HfGe2 in P6222, (0001) surface, 16.3 Å film | r²SCAN+SOC | work function φ: 3.8 eV
Cu3SbSe4 in P-43m, neutral Sb vacancy, 32-atom cell | HSE06 | near-Fermi-level density of states (DOS, window half-width ≈ 0.4 eV): 0.433 states/eV per atom
HfZrN2 in Pmmn, neutral Hf vacancy, 32-atom cell | HSE06 | near-Fermi-level density of states (DOS, window half-width ≈ 0.4 eV): 0.221 states/eV per atom
MgAlInSnO6 in R3 | PBEsol | compression modulus: 177 GPa
Sr2Au6Ge3 in P31m, Ag substituting for Au (3-fold site), 1 in 18 | rev-vdW-DF2 | near-Fermi-level density of states (DOS, window half-width ≈ 0.4 eV): 0.394 states/eV per atom
Mg7InSn2 in I4/mmm, (100) surface, 4.8 Å film | MS-B86bl | near-Fermi-level density of states (DOS, window half-width ≈ 0.2 eV): 0.489 states/eV per atom
monoclinic InAuNiSn in C2/m, #12, (010) slab, 6.2 Å film | PBEsol | near-Fermi-level density of states (DOS, window half-width ≈ 0.2 eV): 0.526 states/eV per atom
FePtCu2 in I-4m2, (100) surface, 7.4 Å film | vdW-DF-C09 | near-Fermi-level density of states (DOS, window half-width ≈ 0.2 eV): 0.805 states/eV per atom | spin polarisation in the vicinity of the Fermi level: -66.62 % | highest spin magnetic moment among all atomic sites: 3.204 Bohr magnetons
hexagonal NaLiTe in P6̄2m, #189, Bi-for-Te substitution (Bi_Te) (next to 6 Li and 3 Na), 5.56% Bi | r2SCAN | total spin moment per cell: 1 Bohr magnetons | highest spin magnetic moment among all atomic sites: 0.335 Bohr magnetons
wolframite-type FeMoO4 in P2/c, (110) surface, 3.6 Å film | optB86b-vdW+SOC | work function φ: 5.8 eV
cubic HfTi₃Ni₄Si₄ in P4̄3m, #215, neutral Ni on the Ti site (Ni_Ti), 24-atom cell | r2SCAN | average displacement of first-nearest-neighbor atoms away from the defect site: -0.015 angstrom | largest atomic shift in the host crystal: 0.017 angstrom
stannite copper cadmium tin selenide, Mn-for-Cu substitution (Mn_Cu), 1 in 10 | PBEsol (remark: doubtful: the moment doesn't fit the electron count, so bands are partly filled on this k-mesh) | total spin moment per cell: 4.37 Bohr magnetons | highest spin magnetic moment among all atomic sites: 3.997 Bohr magnetons
orthorhombic FeSc₂Ge₂ in Immm, #71 | PBEsol | magnetic moment: 0.1 Bohr magnetons per atom
LaAuS2 in Pbcm, P substituting for S (5-fold site), 1 in 16 | r2SCAN | total spin moment per cell: 1 Bohr magnetons | highest spin magnetic moment among all atomic sites: 0.247 Bohr magnetons
tetragonal HfCoSi in I4/mmm, #139 | MACE-MPA-0 (machine-learned potential) | elastic tensor component C44: 82.99 GPa | Voigt-Reuss-Hill Poisson ratio ν_VRH: 0.269 | polycrystalline longitudinal sound velocity: 5.206 km s⁻¹ | transverse sound velocity vt of the polycrystalline aggregate: 2.927 km s⁻¹ | Debye temperature ΘD from the average sound velocity: 395.0 K
monoclinic Au₆AgIn₂Sb in Cm, #8, neutral Au-site vacancy (V_Au) (next to 1 Ag, 5 Au, 3 In and 1 Sb), 30-atom cell, from the pure elements | AM05 (remark: doubtful: it includes the strain energy of another functional's geometry) | formation enthalpy: 0.7 eV